Computed values

rutile SnO2 (P42/mnm), C on O's site, charge -1, spin 1/2, about C2v symmetry, nucleus: Sn with 5 O at 2.06 to 2.12 Å and 1 C at 2.08 Å, 2.08 Å from the atom with the most spin, mean of 3 alike by HSE06 (remark: the isotropic part lacks core polarization) -> isotropic ¹¹⁹Sn hyperfine coupling a 664 MHz, axial ¹¹⁹Sn hyperfine coupling b (A∥ = a + 2b) -13.1 MHz
IGZO (InGaZnO$_4$) (P2/m), tin-vacancy pair ($\mathrm{Sn_{In}}$–$\mathrm{Vac_{Ga}}$), Ga and Zn ordered in rows, charge -1, spin 1/2, on the In site with 6 O at a mean 2.19 Å, about C1 symmetry, nucleus: Sn with 6 O at 2.01 to 2.14 Å, part of the defect, 4.86 Å from the atom with the most spin by HSE06 (remark: the isotropic part lacks core polarization) -> isotropic ¹¹⁹Sn hyperfine coupling a 9.96 MHz, axial ¹¹⁹Sn hyperfine coupling b (A∥ = a + 2b) -0.41 MHz